Simulation summary

| Compound | Symmetry | System | Method | Remark | Result |
|---|---|---|---|---|---|
| ZrSe5 | Cmcm, #63 | free carriers (electrons) | r²SCAN+SOC | The undoped crystal's own electrons and holes change the coefficient by 10 μV/K or more up to 10¹⁸ per cm³ at 300 K, up to 10¹⁹ at 600 K and up to 10²⁰ at 900 K, and the second set's often at heavier doping and lower temperature too. Those values hang on the gap, and on giving electrons and holes the same relaxation time. r2SCAN usually makes a gap too narrow. HSE06 gives these bands a gap of 0.19 eV | thermopower at 600 K for a doping level of 1e+21 cm⁻³ -41 μV K⁻¹ |
| K2ZnCr4O14·2H2O | P-1 | holes | HSE06+SOC | The holes are so heavy that they may hop rather than move in bands, which the calculation assumes | thermopower at 600 K for a doping level of 1e+18 cm⁻³ 796 μV K⁻¹; thermopower at 600 K for a doping level of 1e+19 cm⁻³ 598 μV K⁻¹; thermopower at 600 K for a doping level of 1e+20 cm⁻³ 400 μV K⁻¹; thermopower at 600 K for a doping level of 1e+21 cm⁻³ 205 μV K⁻¹ |
| aluminum phosphate (AlPO4) | P21, #4 | free carriers (electrons) | r²SCAN+SOC | - | thermopower at 600 K for a doping level of 1e+18 cm⁻³ -509 μV K⁻¹ |
| MgHfF6 | R-3 | electrons | HSE06+SOC | - | thermopower at 600 K for a doping level of 1e+18 cm⁻³ -664 μV K⁻¹; thermopower at 600 K for a doping level of 1e+19 cm⁻³ -467 μV K⁻¹; thermopower at 600 K for a doping level of 1e+20 cm⁻³ -281 μV K⁻¹; thermopower at 600 K for a doping level of 1e+21 cm⁻³ -152 μV K⁻¹ |
| 8H-ZnS | P63mc | electrons | r²SCAN+SOC | - | thermopower at 600 K for a doping level of 1e+20 cm⁻³ -60 μV K⁻¹ |
| Fe2TiSi | Fm-3m, #225 | free carriers (electrons) | HSE06+SOC | - | thermopower at 600 K for a doping level of 1e+18 cm⁻³ -769 μV K⁻¹; thermopower at 600 K for a doping level of 1e+19 cm⁻³ -572 μV K⁻¹; thermopower at 600 K for a doping level of 1e+20 cm⁻³ -382 μV K⁻¹; thermopower at 600 K for a doping level of 1e+21 cm⁻³ -229 μV K⁻¹ |
| Bi3AsSe3 | P21/m, #11 | p-type carriers | HSE06+SOC | - | thermopower at 600 K for a doping level of 1e+18 cm⁻³ -14 μV K⁻¹ |
| Ba2TiSnO6 | Fm-3m, #225 | free carriers (electrons) | HSE06+SOC | - | thermopower at 600 K for a doping level of 1e+21 cm⁻³ -168 μV K⁻¹ |
| K2PdS2 | Immm, #71 | p-type carriers | HSE06+SOC | - | thermopower at 600 K for a doping level of 1e+18 cm⁻³ 790 μV K⁻¹; thermopower at 600 K for a doping level of 1e+19 cm⁻³ 592 μV K⁻¹; thermopower at 600 K for a doping level of 1e+20 cm⁻³ 394 μV K⁻¹; thermopower at 600 K for a doping level of 1e+21 cm⁻³ 201 μV K⁻¹ |
| kyawthuite (bismuth antimonate) | - | p-type carriers | HSE06+SOC | - | thermopower at 600 K for a doping level of 1e+18 cm⁻³ 822 μV K⁻¹; thermopower at 600 K for a doping level of 1e+19 cm⁻³ 623 μV K⁻¹; thermopower at 600 K for a doping level of 1e+20 cm⁻³ 425 μV K⁻¹; thermopower at 600 K for a doping level of 1e+21 cm⁻³ 225 μV K⁻¹ |
| BaZnSi | P63/mmc, #194 | p-type carriers | HSE06+SOC | - | thermopower at 600 K for a doping level of 1e+18 cm⁻³ 0 μV K⁻¹; thermopower at 600 K for a doping level of 1e+20 cm⁻³ 1 μV K⁻¹ |
| MgTiIrGa | F-43m, #216 | free carriers (electrons) | HSE06+SOC | - | thermopower at 600 K for a doping level of 1e+18 cm⁻³ -796 μV K⁻¹; thermopower at 600 K for a doping level of 1e+19 cm⁻³ -598 μV K⁻¹; thermopower at 600 K for a doping level of 1e+20 cm⁻³ -401 μV K⁻¹; thermopower at 600 K for a doping level of 1e+21 cm⁻³ -216 μV K⁻¹ |